{"compound": "reaction Sc(Me-amd)Cp2* → Sc(CH3NC(CH3)NCH2)Cp2* + H* on Al/Sc-terminated Al3Sc(111)", "system": "Me-amd: N,N'-dimethylacetamidinate", "method": "harmonic transition-state theory on r2SCAN+rVV10//rev-vdW-DF2", "remark": "the same calculation in rev-vdW-DF2 missed its lab check on barriers", "log10 of the rate constant of the forward reaction in s⁻¹ at 200 °C": 0.5, "log10 of the rate constant of the forward reaction in s⁻¹ at 300 °C": 2.7, "log10 of the rate constant of the forward reaction in s⁻¹ at 400 °C": 4.2, "base-10 logarithm of the per-site reverse rate constant in s⁻¹ at 300 °C and unit coverages": 0.8, "common logarithm of the reaction probability per molecule striking the surface from the gas at 300 °C": -5.8}
{"compound": "SiH2CH3* fragmentation step giving CH3* + SiH2* on an Cu(111) slab", "method": "harmonic transition-state theory on rev-vdW-DF2", "remark": "this method missed its lab check on barriers", "log10 of the rate constant of the forward reaction in s⁻¹ at 200 °C": -1.5, "log10 of the rate constant of the forward reaction in s⁻¹ at 300 °C": 0.9, "log10 of the rate constant of the forward reaction in s⁻¹ at 400 °C": 2.6, "base-10 logarithm of the per-site reverse rate constant in s⁻¹ at 300 °C and unit coverages": 8.9}
{"compound": "the reaction Ti(N(CH3)2)2(NH2)Cl* → Ti(N(CH3)2)2(HCl)(NH)* on N/Ti-terminated TiN(100)", "method": "harmonic transition-state theory on RPBE//rev-vdW-DF2", "log10 of the rate constant of the forward reaction in s⁻¹ at 200 °C": -5.6, "log10 of the rate constant of the forward reaction in s⁻¹ at 300 °C": -1.8, "log10 of the rate constant of the forward reaction in s⁻¹ at 400 °C": 0.9, "log10(k_−1/s⁻¹), reverse step, T = 300 °C": 13.1}
{"compound": "reaction RhCl2* + H* → RhCl* + HCl* on the Al/Rh-terminated RhAl(110) surface", "method": "harmonic transition-state theory on optB88-vdW//rev-vdW-DF2", "remark": "the same calculation in rev-vdW-DF2 missed its lab check on barriers; only an estimate, as no saddle converged", "log10 of the forward rate constant in s⁻¹ at 200 °C, per site at unit coverages": -3.5, "log10 of the forward rate constant in s⁻¹ at 300 °C, per site at unit coverages": -0.3, "log10 of the forward rate constant in s⁻¹ at 400 °C, per site at unit coverages": 1.9, "base-10 logarithm of the per-site reverse rate constant in s⁻¹ at 300 °C and unit coverages": 12.1}
{"compound": "the reaction AlH2(CH2CHCH2)* → AlH2* + CH2CHCH2* on Al/Ir-terminated IrAl(110)", "method": "harmonic transition-state theory on optB88-vdW//rev-vdW-DF2", "remark": "the same calculation in rev-vdW-DF2 missed its lab check on barriers; a bond is so stretched that an adsorbate may be little more than its pieces; the barrier may be far too high, as the path may not begin at the reactant's lowest pose; an earlier saddle may be higher", "log10 of the rate constant of the forward reaction in s⁻¹ at 200 °C": -2.5, "log10 of the rate constant of the forward reaction in s⁻¹ at 300 °C": -0.1, "log10 of the rate constant of the forward reaction in s⁻¹ at 400 °C": 1.5, "base-10 logarithm of the per-site reverse rate constant in s⁻¹ at 300 °C and unit coverages": -1.6}
{"compound": "elementary step cyclo[C(CC)CHCHCCHCH]* + O* -> cyclo[C(CC)CCHCCHCH]* + OH* on the Ru(10-11) surface", "method": "harmonic transition-state theory on optB88-vdW//rev-vdW-DF2", "remark": "the same calculation in rev-vdW-DF2 missed its lab check on barriers", "log10 of the forward rate constant in s⁻¹ at 200 °C, per site at unit coverages": -5.6, "log10 of the forward rate constant in s⁻¹ at 300 °C, per site at unit coverages": -2.3, "log10 of the forward rate constant in s⁻¹ at 400 °C, per site at unit coverages": 0.0, "base-10 logarithm of the per-site reverse rate constant in s⁻¹ at 300 °C and unit coverages": 3.5}
{"compound": "reaction C2H5(a) → C2H4(a) + H(a) on IrSi(011), Si termination, b < a < c axis convention", "method": "harmonic transition-state theory on r2SCAN+rVV10//rev-vdW-DF2", "remark": "the same calculation in rev-vdW-DF2 missed its lab check on barriers", "log10 of the rate constant of the forward reaction in s⁻¹ at 200 °C": -0.5, "log10 of the rate constant of the forward reaction in s⁻¹ at 300 °C": 1.9, "log10 of the rate constant of the forward reaction in s⁻¹ at 400 °C": 3.5, "base-10 logarithm of the per-site reverse rate constant in s⁻¹ at 300 °C and unit coverages": 4.7}
{"compound": "decomposition of Ta(CH3O)5* to Ta(CH3O)4* + CH3O* on Al-terminated Al3Ta(110) with an overlayer of 17.2 Al atoms nm⁻²", "system": "1.86 nm² cell", "method": "harmonic transition-state theory on optB88-vdW//rev-vdW-DF2", "remark": "the same calculation in rev-vdW-DF2 missed its lab check on clean surfaces' barriers; the barrier may be too high, as the path starts above the reactants' lowest state; may be too fast, as any rise to the separated fragments isn't counted", "log10 of the rate constant of the forward reaction in s⁻¹ at 200 °C": 2.5, "log10 of the rate constant of the forward reaction in s⁻¹ at 300 °C": 4.0, "log10 of the rate constant of the forward reaction in s⁻¹ at 400 °C": 5.0, "common logarithm of the reaction probability per molecule striking the surface from the gas at 300 °C": 0.0}